First-principles data

AlN (wurtzite), La content 33.3% of cation sites, (0001) thin film under -2% biaxial strain, one quasirandom Al$_{32}$La$_{16}$N$_{48}$ supercell | r2SCAN (remark: not checked against measurements) | longitudinal sound speed along c at open circuit 6.95 km/s
H-covered Si(001)-2×1, reaction Si2H6(g) + H* → Si2H5* + H2(g) (exchange with a surface group; the molecule's Si atom gives one of its own H atoms to the leaving group, and takes the surface's) at a surface Si atom, surface supercell of 2.36 nm² | r2SCAN+rVV10 | Si-Si distance at the transition state (a bond that the reaction forms) 3.76 Å | Si-H distance at the transition state (a bond that the reaction forms) 2.68 Å | H-H distance at the transition state (a bond that the reaction forms) 1.09 Å | Si-H distance at the transition state (a bond that the reaction breaks, shortest of 3) 1.50 Å | Si-H distance at the transition state (a bond that the reaction breaks, longest of 3) 1.64 Å | lower bound on the transition state's imaginary frequency 872 cm-1
amorphous SiO$_2$ with 4.1 OH/nm², reaction O-H* + RuCpEt(CO)2 → O-RuEt(CO)2* + CpH (RuCpEt(CO)2 = dicarbonyl(cyclopentadienyl)(ethyl)ruthenium), supercell area of 1.45 nm² | optB88-vdW//r2SCAN+rVV10 (remark: r2SCAN+rVV10 missed its lab check on barriers; one patch of a glass that a learned potential made; the adsorbed and transition states count from slightly different forms of the surface; the reference surface relaxed to a lower form; the slab has a lower form) | activation barrier (from the adsorbed state) 1.45 eV
gaseous Hf(OSiH2OSiH2Cl)Cp2Cl | ωB97X-D3(BJ) | dipole moment 2.82 D
O-vacancy defect near the interface of an amorphous Al$_2$O$_3$ film on amorphous InGaZn$_4$O$_7$, 2.6 Å into the amorphous InGaZn4O7 from interface 2, total charge +2, reaction: H in the O vacancy + H on a nearby anion → the vacancy + H2 | HSE06 + transition-state theory with a kT/h prefactor (remark: one path at one site in one model; the reactants have a lower arrangement; not checked against measurements) | log10 of the zero-point-corrected forward rate per second (at 125 °C) 8.6 | log10 of the zero-point-corrected forward rate per second (at 400 °C) 10.6
barium–gold neutral-atom pair in isolation, lowest electronic state found, positive when Au carries the partial positive charge | scalar-relativistic r2SCAN | dipole moment (0.9 Å apart) 0.50 D | dipole moment (1 Å apart) -1.22 D | dipole moment (1.1 Å apart) -4.05 D | dipole moment (1.2 Å apart) -5.51 D | dipole moment (1.3 Å apart) -6.38 D | dipole moment (1.4 Å apart) -6.94 D
BC(ads) on Si-terminated WSi$_2$(112), tetragonal phase | r2SCAN+rVV10//rev-vdW-DF2 (remark: the same calculation in rev-vdW-DF2 missed its lab check) | formation energy (against BH3(g), CH4(g) and H2(g)) 0.95 eV
wurtzite Al$_{0.67}$Sc$_{0.33}$N with substitutional Be on 6.25% of cations, charge-compensated by N vacancies on 2.08% of the N sublattice, cell and ions relaxed to zero stress, single Al$_{29}$Sc$_{16}$Be$_3$N$_{47}$ SQS cell | LDA (remark: not checked against measurements) | lattice constant a 3.234 Å | lattice constant c 4.901 Å